DFT results

Compound, Space group, System, Functional, Remark, Total magnetic moment per atom [μB/atom], experiment
Al8Co7Ga8Hf6, Fm-3m, -, PBE, -, 0.00, -
B2 CoFe, Pm-3m, -, PW91, -, 2.26, "saturation moment per atom 2.5 μB (ordered CsCl type, 298 K, atomically ordered, approximate value)"
MgNiO6Ti2, R3, -1% biaxial strain in the (0001) plane, PBEsol+U, -, 0.20, -
CoCu, R-3m, at 10 GPa, PBE, -, 0.76, -
CoFeMn2, P4/mmm, -, SCAN, -, 1.80, -
CIn2SV, P-6m2, -, LDA, -, 0.00, -
O8Ti3W, Cmmm, -, PBE, -, 0.05, -
BiCa3O7V, I4mm, -, rSCAN, -, 0.08, -
Fe2MnNi, P2/m, -, r²SCAN, not the ground state, 2.35, -
Fe2NiPdPt2, Cm, +2.4% uniaxial strain along [100], PBE, -, 1.27, -
Cu2MnSn, Cmcm, -, WC, -, 0.88, Cu2MnSn (Fm-3m): saturation moment per atom 1.02 μB (printed as average moment per Mn atom)
Co2Fe4NiPt, Amm2, -1.2% uniaxial strain along [100], PBE, -, 1.91, -